DFT results

According to LAK on r2SCAN geometries, an O atom (neighbours In at 2.08 Å (which has 6 O), In at 2.15 Å (4 O), In at 2.15 Å (5 O), In at 2.57 Å (5 O); 3.49 Å from the defect) at an O vacancy (charge 0; the missing O was bonded to 4 In; nearest metals In at 1.9 Å, In at 2.2 Å, In at 2.6 Å, In at 2.7 Å and Zn at 3.2 Å) in amorphous phase of In-Ga-Zn-O with 2:1:1 cation stoichiometry (remark: such values missed their lab check; a learned potential made the glass) has a ¹⁷O quadrupole coupling C_Q (eQV_zz/h) of -2.60 MHz and an asymmetry parameter of the nuclear quadrupole interaction of 0.29.
According to r2SCAN-D4/SMD//B3LYP-D4, the aqueous oxidation of the Si-Sb bond of SiH2(OH)-SbH2 (a cluster model of antimony-doped silicon) by H2O2 (3 further explicit waters, etchant at 1 mol/L, multistep oxidation) (remark: this method missed its lab check) has a ΔG_RC relative to isolated reactants (T = 25 °C) of 19.0 kJ/mol, a Gibbs energy change from the separated reactants to the first intermediate (adduct) at 25 °C of 57.4 kJ/mol, a ΔG‡(TS2) with respect to the separated reactants for Si–Sb bond scission at 25 °C of 72.5 kJ/mol, a Gibbs free energy of the second intermediate (bond cleaved, new group on the central atom) relative to the separated reactants at 25 °C of 52.7 kJ/mol, a Gibbs energy of the third transition state relative to the separated reactants (Sb-O forms, O-O breaks and H transfer, 25 °C) of 47.4 kJ/mol and a relative free energy of the product complex (PC) at 25 °C, with the sum of the isolated reactants set to zero of -403.6 kJ/mol.
At the r2SCAN level, an In atom (neighbours O at 2.06, 2.15, 2.17, 2.19 and 2.29 Å; nearest metal Zn at 3.02 Å; 5.62 Å from the defect) at an O vacancy (charge +1; the missing O was bonded to 1 In and 3 Zn; nearest metals Zn at 1.7 Å, Zn at 2.3 Å, Zn at 2.4 Å, In at 2.6 Å and Zn at 3.3 Å) in In-Zn-O in the amorphous phase (In:Zn at. ratio 1:5) (remark: a learned potential made the glass; this form is never the stable one in HSE06) shows a s contribution to the local spin moment in the PAW sphere of 0.003 electrons, a p-orbital spin population in the atom's PAW sphere of 0.002 electrons and a n_d↑ − n_d↓ in the atom's PAW sphere of 0.000 electrons.
At the CCSD(T)//ωB97X-D3(BJ) level, the gas-phase dissociative ionization e⁻ + ZrCl2(OEt) → ZrCl2⁺ + OEt + 2 e⁻ (remark: not checked against measurements; a structure keeps a stray imaginary mode) shows a thermochemical threshold E_th(0 K) of 12.69 eV.
According to rev-vdW-DF2//r2SCAN+rVV10, Mo(CO)6 adsorbed on Si0.5Ge0.5(100)-(2×1), with one Cl on each dimer atom (coverage 0.82 per nm², intact) (remark: not checked against measurements; one random arrangement of the alloy) has an adsorption energy, defined as E(adsorbate/surface) − E(surface) − E(free adsorbate) of -0.31 eV.
According to rev-vdW-DF2, the band of the skeletal bend at N bonded to two C and Si (mixed with the skeletal bend at Si bonded to two C, N and O; one mode per cell) at the reacting site after the step O-H* + SiMe3(NMe2) → O-SiMe2(NMe2)* + CH4 on amorphous SiO2 with 4.1 OH per nm² (1.5 nm² cell) (remark: such values missed their lab check in r2SCAN+rVV10; one small patch, and a learned potential made the glass; the product may have lower forms; less sure, as it couples to atoms that were held) has a harmonic frequency of 411 cm^-1.
According to r2SCAN, AlRu [Pm-3m] ((111) equi-biaxial tensile straining with free Poisson relaxation perpendicular to the plane) (remark: run without spin, though a magnetic state lies lower at the highest stress; past the first instability in r2SCAN) has a separation of the ruthenium–aluminum neighbours most extended by the load when biaxially strained by 22% of 3.076 angstrom and a separation of the ruthenium–aluminum neighbours most extended by the load when biaxially strained by 24% of 3.122 angstrom.
At the r2SCAN-D4//ωB97X-D3(BJ) level, gaseous ReS3⁺ (singlet, cation of: rhenium trisulfide) shows a singlet–triplet electronic energy gap (E_T − E_S) of 0.08 eV.
According to r2SCAN+rVV10, gallium-doped wurtzite Al0.67Sc0.33N (8.33% of cation sites) ((0001) film, -2% epitaxial strain, one Al28Sc16Ga4N48 SQS supercell) (remark: this method missed its lab check) has an in-plane optical dielectric constant (perpendicular to c) of 5.04 and a high-frequency relative permittivity ε_∞ along c of 5.25.
According to r2SCAN, an O vacancy near the interface of amorphous Al2O3 on β-Ga2O3(-201) (5.4 Å into the amorphous Al2O3 from interface 2, at a site bonded to 3 Al, Fermi level at the VBM of β-Ga2O3, against O2 molecules) (remark: one site in one model; not converged with the cell's size; not checked against measurements) has a defect formation energy in charge state +1 of 3.25 eV.
According to ωB97M(2)//PBE0-D3(BJ), the gas-phase reaction Sb(NH2)3 → Sb(NH2)2 + NH2 (remark: not checked against measurements) has a bond dissociation enthalpy at 298 K of 295.8 kJ/mol.
According to transition-state theory with Eckart tunneling on PBE0-D3(BJ)//ωB97X-D3(BJ), the gas-phase silylation Ru(C2H5)Cp(CO)2 + SiH4 → Ru(SiH3)Cp(CO)2 + C2H6 (remark: not checked against measurements; part of the path wasn't followed, so the barrier may be higher) has a base-10 logarithm of the limiting high-pressure rate constant k_∞ in cm³ molecule⁻¹ s⁻¹ at 100 °C of -33.2, a base-10 logarithm of the limiting high-pressure rate constant k_∞ in cm³ molecule⁻¹ s⁻¹ at 200 °C of -28.9, a base-10 logarithm of the limiting high-pressure rate constant k_∞ in cm³ molecule⁻¹ s⁻¹ at 300 °C of -26.1 and a base-10 logarithm of the limiting high-pressure rate constant k_∞ in cm³ molecule⁻¹ s⁻¹ at 400 °C of -24.1.
At the RPBE//r2SCAN+rVV10 level, the reaction ZrBr2* + F* + SiBr4(g) → ZrBr3* + SiFBr3(g) at a top Zr atom (originally bonded to 6 F) on (100)-oriented β-ZrF4 surface (1.54 nm² slab cell) (remark: not checked against measurements; a state may be metastable) shows a ΔE of ligand uptake of 0.45 eV.
According to optB88-vdW//rev-vdW-DF2, the SiF3/Ru(0001) adsorption system (remark: the same calculation in rev-vdW-DF2 missed its lab check) has a formation energy (gas-phase references: HF, SiH4, H2) of -5.11 eV.
According to r2SCAN+rVV10//rev-vdW-DF2, the reaction AlCl* → Al* + Cl* on the Al/Co-terminated CoAl(110) surface (remark: this method puts whole depositions too far uphill; the slab's lower magnetic state isn't used) has a ΔE of reaction with adsorbates at infinite separation of 0.50 eV.
At the r2SCAN level, Ni on In's site in bixbyite In2O3 [Ia-3] (on the In site with 6 O neighbours at a mean 2.18 Å, net spin 0 μB at charge +1 and 1 μB at charge 0) (remark: such values missed their lab check) shows an E_rel (q = +1, from the q = 0 geometry) of 0.85 eV, a mean number of phonons emitted (Huang–Rhys factor) on relaxing in charge state +1 from the charge 0 geometry of 19, an effective vibrational energy ħΩ of the charge +1 state along the +1/0 configuration coordinate of 40 meV, an E_rel (q = 0, from the q = +1 geometry) of 0.88 eV, a mean number of phonons emitted (Huang–Rhys factor) on relaxing in charge state 0 from the charge +1 geometry of 22 and an effective vibrational energy ħΩ of the charge 0 state along the +1/0 configuration coordinate of 35 meV.